When carbon dioxide (space group Pnma) (at 2 GPa) is calculated with HSE06+D3, the average electron effective mass is 0.77 mₑ. We ran DFT-PBEsol on double perovskite MgLa2GeO6 (-3% biaxial strain in the (0001) plane) and found that its average electron effective mass is 1.15 mₑ. We ran r²SCAN+D3(BJ) on C7H5Br2NO2 (space group P-1) (-1% uniaxial strain along [010]) (remark: doubtful) and found that its average electron effective mass is 5.50 mₑ. We ran DFT-PBEsol on BeHgZn2Te4 (space group R3m) and found that its average electron effective mass is 0.07 mₑ. When MgZn4S4Te (space group I-4m2) is calculated with MS2, the average electron effective mass is 0.19 mₑ. When CaMnF6 (space group P312) is calculated with WC (remark: doubtful), the average electron effective mass is 8.84 mₑ. When Ga2SeTe2 (space group Imm2) (+1.5% uniaxial strain along [100]) is calculated with GLLB-SC, the average electron effective mass is 0.16 mₑ. When InC4O2F2 (space group P-1) is calculated with DFT-PBEsol, the average electron effective mass is 0.79 mₑ. We ran GAM on BeSb2 (space group P21/c) (at 5 GPa) (remark: doubtful) and found that its average electron effective mass is 0.23 mₑ. When C4H12Br6O4Ta2 (space group P-1) (at 1 GPa) is calculated with HSE06+D3(BJ) (remark: doubtful), the average electron effective mass is 5.92 mₑ. We ran TASK on Cd3Hg2ZnTe6 (space group P3m1) and found that its average electron effective mass is 0.09 mₑ. When AgNbN2 (space group R-3m) is calculated with DFT-PBEsol (remark: doubtful), the average electron effective mass is 0.37 mₑ. When C10H12O8 (space group P-1) (at 6 GPa) is calculated with mBJ, the average electron effective mass is 5.06 mₑ. We ran DFT-r2SCAN on Pb4Sn2S3Se3 (space group Cm) and found that its average electron effective mass is 0.16 mₑ. When Si2H7NS (space group Cc) (+0.75% biaxial strain in the (001) plane) is calculated with r²SCAN+rVV10, the average electron effective mass is 0.60 mₑ. When HfZrPdS6 (space group P1) (-1% biaxial strain in the (010) plane) is calculated with rev-vdW-DF2 (remark: doubtful), the average electron effective mass is 0.73 mₑ. When orthorhombic BeSiN2 (space group Pna21) (-1% biaxial strain in the (010) plane) is calculated with DFT-r2SCAN, the average electron effective mass is 0.47 mₑ. When Ga3BP4 (space group Amm2) is calculated with HSEsol, the average electron effective mass is 0.41 mₑ. We ran SCAN+rVV10 on YVO4 (space group I41/amd) (+1% biaxial strain in the (100) plane) and found that its average electron effective mass is 1.16 mₑ. When C6H10N4O (space group P-1) is calculated with EV93, the average electron effective mass is 3.07 mₑ. We ran SCAN on Cd6SSeTe4 (space group P3m1) and found that its average electron effective mass is 0.09 mₑ. We ran rVV10 on C2H4N4 (space group P21/c) and found that its average electron effective mass is 0.91 mₑ. We ran DFT-HSE06 on Mg2CuInS4 (space group I-42m) and found that its average electron effective mass is 0.23 mₑ. When CIN (space group R3m) is calculated with DFT (LDA) (remark: doubtful), the average electron effective mass is 0.78 mₑ. We ran r²SCAN+D3(BJ) on C28H32ZnO9 (space group C2) and found that its average electron effective mass is 2.85 mₑ. When MoW3Te8 (space group Imm2) (+2% biaxial strain in the (010) plane, other dimensions held) is calculated with r²SCAN+rVV10, the average electron effective mass is 0.55 mₑ. When C7H4Cl2O (space group P21) is calculated with r²SCAN+D3(BJ), the average electron effective mass is 3.11 mₑ. When monoclinic cadmium metasilicate (+2% uniaxial strain along [010]) is calculated with PBEsol+D3, the average electron effective mass is 0.37 mₑ. When Sc3IrO6 (space group R-3) (+1% biaxial strain in the (0001) plane, other dimensions held) is calculated with DFT-r2SCAN (remark: doubtful), the average electron effective mass is 2.54 mₑ. We ran DFT-r2SCAN on MgSc2Se2S2 (space group C2) and found that its average electron effective mass is 1.58 mₑ. When C3H6N10O3 (space group P1) (at 6 GPa) is calculated with r²SCAN+rVV10 (remark: doubtful), the average electron effective mass is 4.52 mₑ. We ran DFT-r2SCAN on Bi2InS4Cl (space group C2/m) and found that its average electron effective mass is 0.30 mₑ.